Simulation summary

monoclinic ordered Hf0.25Zr0.75Se0.25Te1.75 (space group Pm), neutral tellurium vacancy (V_Te) (site 5 of 7), 24-atom supercell, elemental reference states | r2SCAN+SOC (remark: doubtful: it includes the strain energy of another functional's geometry) | E_f 3.13 eV
HfN, (11-20)-cut slab, approx. thickness 8 Å, Mo instead of the outermost Hf | PBEsol | average nearest-neighbour interatomic distance 2.108 Å | height difference Δz between the highest and lowest atoms 6.164 Å | minimum distance d_min from a substitution site to any atom in the rest of the slab 2.056 Å
Ba3Al2Ge4 (space group C2/m), (010) surface, 6.5 Å film | PET-MAD-S 1.6+D3(BJ) (machine-learned potential) | surface energy per unit area 0.89 J/m2
Li2TlMnBr6 (space group P-1), neutral Li interstitial, 30-atom cell | B1WC | computed maximum gap around the Fermi energy 1.750 eV | net spin magnetization integrated over the cell 13 Bohr magnetons | highest spin moment of any atom 4.485 Bohr magnetons
orthorhombic Cd6SSe2Te3 (space group Pmm2), neutral sulfur interstitial (S_i), 24-atom supercell, elemental reference states | PBEsol | E_f 0.77 eV
tetragonal Ta4CuGa (space group P4/mcc), titanium dopant on a tantalum site (Ti_Ta), site fraction 1/16 | GAM | density of states within about 0.4 eV of the Fermi energy 0.742 states/eV per atom
tetragonal Mg4Sc3Ag (space group P4/mmm) | LDA | density of states within about 0.2 eV of the Fermi energy 0.964 states/eV per atom
BaNiF4 (space group Cmc21), (010) surface, 14.4 Å film | r2SCAN | average nearest-neighbour interatomic distance 2.087 Å | extent of the slab's atomic coordinates along the surface normal 12.79 Å | shortest interatomic distance 1.937 Å
orthorhombic Nb2WTiSi4 (space group Pmm2) | HSE06 | density of states within about 0.4 eV of the Fermi energy 0.362 states/eV per atom
Sr2Rh3Sb4 (space group Fmmm) | MACE-MPA-0 (machine-learned potential) | V/N 24.9 Å^3/atom
cubic NaSrAs (space group F-43m), neutral lithium interstitial (Li_i), supercell of 24 atoms | r2SCAN | maximum displacement of a host atom from its unrelaxed position 2.886 Å
monoclinic Zn6S5Se (space group C2), neutral sulfur vacancy (V_S) (site 3 of 3), 36-atom supercell, elemental reference states | r2SCAN | E_f 4.02 eV
tetragonal MgYPd2 (space group P4/mmm), lead dopant on a magnesium site (Pb_Mg), site fraction 1/8 | r2SCAN | ΔE_sub 0.79 eV
monoclinic Y5ZrN6 (space group C2/m) | TASK | computed energy band gap 0.00 eV
B19 VPt (space group Pmma) | HSEsol | computed energy band gap 0.00 eV
beta-ZnMoO4, (001) surface, slab thickness = 4.9 Å | HSE06 | computed minimum direct band gap 4.938 eV [expt.: bulk ZnMoO4 (wolframite, P2/c): band gap = 3.22 eV]
triclinic MgMnVP2O8F2 (space group P-1), neutral oxygen vacancy (Vac_O) (site 4 of 4), supercell of 30 atoms | HSE06 | computed HOMO-LUMO gap 0.255 eV | net spin magnetization integrated over the cell 12 Bohr magnetons | highest spin moment of any atom 4.003 Bohr magnetons
tetragonal CsRbOsO4 (space group I-4) | HSE06 | Debye temperature (elastic) 102.3 K
triclinic Te2O3F2 (space group P-1), freestanding sheet, 2-layer | HISS+SOC | computed energy band gap 5.43 eV
trigonal Hf2SnS4Se2 (space group P3m1), phosphorus dopant on a sulfur site (P_S) (site 4 of 4), site fraction 1/16 | MN15 (remark: doubtful: a missing or small moment may come from starting with too little spin, or none) | computed maximum gap around the Fermi energy 0.858 eV | computed HOMO-LUMO gap 0.000 eV | net spin magnetization integrated over the cell 0.000 Bohr magnetons | highest spin moment of any atom 0.000 Bohr magnetons
orthorhombic SrCa2Cr3Ni3P6 (space group F222) | MACE-MPA-0 (machine-learned potential) | ΔE_f -0.77 eV atom⁻¹
Sn3S4Se2, arsenic dopant on a selenium site (As_Se) in a sheet, 25% As-doped | r2SCAN (remark: doubtful) | net spin magnetization integrated over the cell 0.333 Bohr magnetons | highest spin moment of any atom 0.080 Bohr magnetons
HfTi2Te6, neutral hafnium vacancy (V_Hf) in a sheet, 36-atom supercell, elemental reference states | r2SCAN | E_f 4.91 eV
tetragonal MnCu3Al4 (space group P4/mmm), neutral manganese-on-copper antisite (Mn_Cu) (next to 8 Al and 6 Cu), 32-atom supercell, elemental reference states | PBEsol | E_f -0.47 eV
orthorhombic ScInZnSe3 (space group Cmcm), (110) surface, slab thickness = 7.5 Å | PBEsol | CBM depth below vacuum 3.60 eV
monoclinic SrSn5Te6 (space group C2/m), (010) surface, slab thickness = 13.5 Å | HISS | ionization potential 5.13 eV
RuNi2Cu2 (space group R-3m), (10-11) surface, 6.6 Å film | HSE06 (remark: doubtful: it includes the strain energy of another functional's geometry) | surface energy per unit area 2.17 J/m2
RuIr2Si2 (space group P-3m1) | LDA | density of states within about 0.4 eV of the Fermi energy 0.576 states/eV per atom
trigonal HfNbSnS6 (space group P312), freestanding sheet, 2-layer | LDA | density of states within about 0.2 eV of the Fermi energy 0.231 states/eV per atom
trigonal AuCu2InSn4 (space group P-3m1), palladium dopant on a copper site (Pd_Cu), site fraction 1/8 | SCAN | density of states within about 0.4 eV of the Fermi energy 0.405 states/eV per atom
tetragonal Ca4Ir (space group I41/amd) | PET-MAD-S 1.6 (machine-learned potential) | V/N 33.6 Å^3/atom
BiSO3F (space group P21/m), (010) surface, 14.2 Å film | LDA (remark: doubtful: it includes the strain energy of another functional's geometry) | surface energy per unit area 0.41 J/m2